Computed values

Task: estimate the r2SCAN meta-GGA result for ScCr2B6 (space group Immm).
Answer: states at the Fermi level per eV per atom of its element (Sc 3d) 0.31, states at the Fermi level per eV per atom of its element (Cr 3d) 1.09 and states at the Fermi level per eV per atom of its element (B 2p) 0.11

Task: estimate the r2SCAN+rVV10 result for monoclinic Sr₂PtAs₂ (space group C2/m).
Answer: states at the Fermi level per eV per atom of its element (Sr 4d) 0.19, states at the Fermi level per eV per atom of its element (Pt 5d) 0.41, states at the Fermi level per eV per atom of its element (As 4s) 0.011 and states at the Fermi level per eV per atom of its element (As 4p) 0.39